DFT results

Crystal  System  Theory  Remark  Result
perovskite BaTiO₃ with 2 substitutional Na_Ba and 1 V_O in 8 formula units  lowest arrangement found, stress-free, space group Pm, pseudocubic axes a ≤ b ≤ c  DFT (PBEsol)  not checked against measurements; includes local shifts around the defects  site-averaged Ti polar displacement δ_a 0.000 Å; polar displacement parallel to b averaged over titanium sites 0.072 Å; mean polar off-centring of titanium along the c axis 0.160 Å
rutile TiO₂ supercell (8 formula units) with 2 Al and 1 Mo substituting for Ti atoms  lowest arrangement found, stress-free, space group Imm2, the ideal rutile cell's axes a ≤ b  DFT-LDA  not checked against measurements; functionals give different space groups; undoped rutile TiO2 comes out much too soft; includes local shifts around the defects  site-averaged Ti polar displacement δ_a 0.018 Å; polar displacement parallel to b averaged over titanium sites 0.018 Å
superlattice of alternating (001) layers of perovskite CaTiO₃ and CaZrO₃  1 and 1 cation planes in turn, stress-free, space group P21, pseudocubic axes a ≤ b  DFT (PBEsol)  not checked against measurements  site-averaged Ti polar displacement δ_a 0.101 Å; polar displacement parallel to b averaged over titanium sites 0.000 Å; mean polar off-centring of titanium along the c axis 0.000 Å
a (101) superlattice of rutile TiO2 and HfO2  1 and 3 cation planes in turn, stress-free, space group Pc, the ideal rutile cell's axes  DFT (PBEsol)  not checked against measurements; undoped rutile TiO2 comes out much too soft  site-averaged Ti polar displacement δ_a 0.156 Å; polar displacement parallel to b averaged over titanium sites 0.000 Å; mean polar off-centring of titanium along the c axis 0.077 Å
superlattice of alternating (001) layers of perovskite BaTiO₃ and BaZrO₃  2 and 2 cation planes in turn, stress-free, space group Pnc2, pseudocubic axes a ≤ b  DFT (PBEsol)  not checked against measurements  site-averaged Ti polar displacement δ_a 0.168 Å; polar displacement parallel to b averaged over titanium sites 0.168 Å; mean polar off-centring of titanium along the c axis 0.000 Å
Ruddlesden–Popper (RP) compound Ba₅Ti₄O₁₃  stress-free, space group Fmm2, the ideal Ruddlesden-Popper cell's axes a ≤ b  DFT (PBEsol)  not checked against measurements  site-averaged Ti polar displacement δ_a 0.101 Å; polar displacement parallel to b averaged over titanium sites 0.101 Å; mean polar off-centring of titanium along the c axis 0.000 Å
rutile TiO₂ with 3 substitutional B_Ti and 1 interstitial B in 16 formula units  lowest arrangement found, stress-free, space group P1, the ideal rutile cell's axes a ≤ b  r2SCAN+rVV10  not checked against measurements; the rutile cell can't hold a distortion that may lower it; undoped rutile TiO2 comes out much too soft; includes local shifts around the defects  site-averaged Ti polar displacement δ_a 0.069 Å; polar displacement parallel to b averaged over titanium sites 0.032 Å; mean polar off-centring of titanium along the c axis 0.029 Å
rutile TiO2 with 1 Ce for Ti in 16 formula units  stress-free, space group Cm, the ideal rutile cell's axes a ≤ b  r2SCAN+rVV10  not checked against measurements; the rutile cell can't hold a distortion that may lower it; functionals disagree on how polar it is; undoped rutile TiO2 comes out much too soft; includes local shifts around the defects  site-averaged Ti polar displacement δ_a 0.015 Å; polar displacement parallel to b averaged over titanium sites 0.027 Å; mean polar off-centring of titanium along the c axis 0.000 Å
perovskite BaTiO₃ with 2 N substituting for O and 1 O vacancy per 8 formula units  lowest arrangement found, stress-free, space group P1, pseudocubic axes a ≤ b ≤ c  r2SCAN+rVV10  not checked against measurements; includes local shifts around the defects  site-averaged Ti polar displacement δ_a 0.019 Å; polar displacement parallel to b averaged over titanium sites 0.122 Å; mean polar off-centring of titanium along the c axis 0.098 Å
anatase TiO2 with 1 Dy for Ti and 1 F for O in 16 formula units  lowest arrangement found, stress-free, space group Pm, the ideal anatase cell's axes a ≤ b  DFT (PBEsol)  not checked against measurements; functionals give different space groups; includes local shifts around the defects  site-averaged Ti polar displacement δ_a 0.000 Å; polar displacement parallel to b averaged over titanium sites 0.008 Å; mean polar off-centring of titanium along the c axis 0.021 Å
anatase TiO2 with 3 Sb for Ti and 1 Li for Ti in 16 formula units  lowest arrangement found, stress-free, space group C2, the ideal anatase cell's axes a ≤ b  r2SCAN+rVV10  not checked against measurements; includes local shifts around the defects  site-averaged Ti polar displacement δ_a 0.006 Å; polar displacement parallel to b averaged over titanium sites 0.006 Å; mean polar off-centring of titanium along the c axis 0.000 Å; formal-charge ionic polarization 0.7 μC/cm²
perovskite CaTiO₃ with 2 substitutional Er_Ti and 1 V_O in 8 formula units  lowest arrangement found, stress-free, space group P1, pseudocubic axes a ≤ b ≤ c  r2SCAN+rVV10  not checked against measurements; includes local shifts around the defects  site-averaged Ti polar displacement δ_a 0.025 Å; polar displacement parallel to b averaged over titanium sites 0.085 Å; mean polar off-centring of titanium along the c axis 0.089 Å